Computed values

Calculations on the hafnium vanadium oxide HfVO<sub>4</sub> in C2/m (at 600 K) with r2SCAN+U yield a κ<sub>ph</sub> of 3.7 W/(m·K), a lattice thermal conductivity κ<sub>pure</sub> of isotopically pure material of 3.7 W/(m·K), a lattice thermal conductivity at a crystallite size of 100 nm of 2.9 W/(m·K), a lattice component of thermal diffusivity of 1.3 mm²/s, a C<sub>V</sub> per unit volume of 2.93 MJ/(m³ K) and a heat-capacity-weighted anharmonic linewidth-to-frequency ratio in percent of 5.2.
Calculations on monoclinic hafnia in P2<sub>1</sub>/c with r2SCAN meta-GGA yield an electron-phonon contribution to the band gap temperature coefficient at 300 K (fixed lattice) of -0.49 meV/K, a zero-point vibrational correction to the bandgap without lattice expansion of -467 meV and a phonon-induced band gap shift at 300 K (fixed lattice, including zero-point motion) of -541 meV.